First-principles data

formula, space group, case, method, remark, result
C2Cl4N3P, "Cmcm, #63", -, DFT-r2SCAN, -, hole effective mass mh* harmonically averaged over directions 1.808 m0
Ba2SiO4, "P21/m, #11", -3.6% biaxial strain in the (100) plane, DFT-PBEsol, doubtful: two programs disagree under PBEsol, hole effective mass mh* harmonically averaged over directions 6.319 m0; strain energy Es 13.33 meV per atom
Mg3Hg2S4Te, Imm2, -, DFT-PBEsol, -, hole effective mass mh* harmonically averaged over directions 0.491 m0
C4H9PO4S, Pc, +1% uniaxial strain along [001], r²SCAN+rVV10, -, hole effective mass mh* harmonically averaged over directions 1.774 m0
HgTl2PbBr4 (mercury thallium lead bromide), "C2/m, #12", -1.5% biaxial strain in the (100) plane, MVS, -, hole effective mass mh* harmonically averaged over directions 0.448 m0
Cd3Zn2Te5 (cadmium zinc telluride), "Cm, #8", -, DFT-PBEsol, -, hole effective mass mh* harmonically averaged over directions 0.164 m0
SrCa2TeN4, Pmn21, -, DFT-r2SCAN, -, hole effective mass mh* harmonically averaged over directions 1.951 m0; 50th-percentile optical transition energy 6.604 eV
B2S2O9, "C2, #5", +1.5% biaxial strain in the (001) plane, DFT (LDA), doubtful, hole effective mass mh* harmonically averaged over directions 2.992 m0